Computed values

At the AM05 level, CuIn2 [Fm-3m] (using the AuIn2 cell parameters) (remark: without LO-TO splitting) shows a highest-frequency Γ mode without LO–TO splitting of 124 cm^-1.

According to DFT (LDA), Ir [Fd-3m] (remark: without LO-TO splitting) has a highest-frequency Γ mode without LO–TO splitting of 337 cm^-1.